At the r2SCAN-D4//ωB97X-D3(BJ) level, the gas-phase dissociative ionization e⁻ + NbF5(SMe2) → NbF5 + Me2S⁺ + 2 e⁻ (remark: not checked against measurements) shows a thermochemical threshold at 0 K of 9.28 eV.

At the ωB97M-V//ωB97X-D3(BJ) level, the gas-phase ion-pair formation e⁻ + LaCp2H → LaCp2⁺ + H⁻ + e⁻ (remark: not checked against measurements) shows a thermochemical threshold at 0 K of 6.78 eV.